DFT results

compound & symmetry & method & remark & ΔHf [eV/atom] \\
\hline
tetragonal ordered Zr0.625Ti0.375N & No. 123 & hybrid DFT (HSE06) & doubtful: it includes the strain energy of another functional's geometry & -1.78 \\
rhombohedral Al2 Ba1 Zn1 & No. 166 & hybrid DFT (HSE06) & doubtful: it includes the strain energy of another functional's geometry & -0.17 \\
FeCo2Al8 & Immm & TM & not the ground state; doubtful: it includes the strain energy of another functional's geometry & -0.31 \\
Fe2Co2SiGe & Pmn21 & hybrid DFT (HSE06) & - & -0.17 \\